{"formula": "bare NiSi(010), in the setting Pnma, whose b is the shortest axis", "case": "surface Ni atom (bonded to 6 Si, and to Ru of the adsorbate; 1.2 Å below the adsorbate-free surface's top heavy atom) beside intact adsorbed RuO4, coverage 0.89 per nm²", "xc": "PBEsol ΔSCF on r²SCAN+rVV10 geometries", "remark": "its lab check passed, but had no case like this; the thin slab distorts; the surface is metastable, as it has a lower form; partly dissociated, with a bond stretched by over 18%; at best metastable, as a reacted form is lower", "XPS chemical shift of Ni 2p3/2 from the substrate component [eV]": -0.50}